DFT-r2SCAN run on solid solution of tungsten in platinum at a temperature of 750 K finished: GB segregation free energy = 0.040 eV, minimum segregation energy = -0.300 eV, lattice volume expansion per solute atom = -0.119 Å3
DFT-r2SCAN run on Bi in Ni at 550 K finished: GB segregation free energy = -1.131 eV, minimum segregation energy = -1.526 eV, lattice volume expansion per solute atom = 12.574 Å3
DFT-r2SCAN run on solid solution of lanthanum in aluminum at a temperature of 400 K finished: GB segregation free energy = -1.858 eV, minimum segregation energy = -2.381 eV, lattice volume expansion per solute atom = 27.032 Å3
DFT-r2SCAN run on solid solution of palladium in rhodium at a temperature of 450 K finished: GB segregation free energy = -0.259 eV, minimum segregation energy = -0.415 eV, lattice volume expansion per solute atom = 1.139 Å3
DFT-r2SCAN run on solid solution of boron in nickel at a temperature of 500 K finished: GB segregation free energy = -1.625 eV, minimum segregation energy = -1.828 eV, lattice volume expansion per solute atom = 8.057 Å3
DFT-r2SCAN run on solid solution of germanium in gold at a temperature of 650 K finished: GB segregation free energy = -0.342 eV, minimum segregation energy = -0.466 eV, lattice volume expansion per solute atom = 0.752 Å3
DFT-r2SCAN run on Ir solute in hcp Co at 750 K finished: GB segregation free energy = -0.136 eV, minimum segregation energy = -0.235 eV, lattice volume expansion per solute atom = 5.014 Å3
DFT-r2SCAN run on Zr in Ag at 700 K finished: GB segregation free energy = -0.146 eV, minimum segregation energy = -0.243 eV, lattice volume expansion per solute atom = 4.827 Å3
DFT-r2SCAN run on Tc in Au at 500 K finished: GB segregation free energy = -0.103 eV, minimum segregation energy = -0.062 eV, lattice volume expansion per solute atom = -0.630 Å3
DFT-r2SCAN run on solid solution of zinc in nickel at a temperature of 700 K finished: GB segregation free energy = -0.209 eV, minimum segregation energy = -0.260 eV, lattice volume expansion per solute atom = 1.908 Å3
DFT-r2SCAN run on solid solution of oxygen in tungsten at a temperature of 700 K finished: GB segregation free energy = -3.082 eV, minimum segregation energy = -3.728 eV, lattice volume expansion per solute atom = 9.432 Å3
DFT-r2SCAN run on solid solution of nitrogen in molybdenum at a temperature of 750 K finished: GB segregation free energy = -1.937 eV, minimum segregation energy = -2.486 eV, lattice volume expansion per solute atom = 7.801 Å3
DFT-r2SCAN run on V in hcp Co at 850 K finished: GB segregation free energy = -0.152 eV, minimum segregation energy = -0.135 eV, lattice volume expansion per solute atom = 2.136 Å3
DFT-r2SCAN run on solid solution of gallium in aluminum at a temperature of 450 K finished: GB segregation free energy = -0.244 eV, minimum segregation energy = -0.300 eV, lattice volume expansion per solute atom = 0.991 Å3
DFT-r2SCAN run on solid solution of lanthanum in nickel at a temperature of 900 K finished: GB segregation free energy = -2.225 eV, minimum segregation energy = -2.538 eV, lattice volume expansion per solute atom = 16.344 Å3
DFT-r2SCAN run on solid solution of germanium in tungsten at a temperature of 400 K finished: GB segregation free energy = -1.483 eV, minimum segregation energy = -1.839 eV, lattice volume expansion per solute atom = -1.419 Å3
DFT-r2SCAN run on solid solution of chlorine in copper at a temperature of 650 K finished: GB segregation free energy = -1.073 eV, minimum segregation energy = -1.339 eV, lattice volume expansion per solute atom = 8.566 Å3
DFT-r2SCAN run on Bi in Ta at 700 K finished: GB segregation free energy = -0.686 eV, minimum segregation energy = -0.472 eV, lattice volume expansion per solute atom = 5.975 Å3
DFT-r2SCAN run on Pb in hcp Co at 850 K finished: GB segregation free energy = -0.642 eV, minimum segregation energy = -0.756 eV, lattice volume expansion per solute atom = 12.447 Å3
DFT-r2SCAN run on solid solution of manganese in silver at a temperature of 450 K finished: GB segregation free energy = -0.013 eV, minimum segregation energy = -0.025 eV, lattice volume expansion per solute atom = -1.142 Å3
DFT-r2SCAN run on Fe in hcp Co at 500 K finished: GB segregation free energy = -0.314 eV, minimum segregation energy = -0.314 eV, lattice volume expansion per solute atom = 1.346 Å3
DFT-r2SCAN run on Bi solute in hcp Co at 600 K finished: GB segregation free energy = -0.628 eV, minimum segregation energy = -0.744 eV, lattice volume expansion per solute atom = 13.210 Å3
DFT-r2SCAN run on solid solution of sulfur in platinum at a temperature of 850 K finished: GB segregation free energy = -1.132 eV, minimum segregation energy = -1.737 eV, lattice volume expansion per solute atom = 2.846 Å3
DFT-r2SCAN run on Cl in Ag at 900 K finished: GB segregation free energy = -0.466 eV, minimum segregation energy = -0.677 eV, lattice volume expansion per solute atom = 6.503 Å3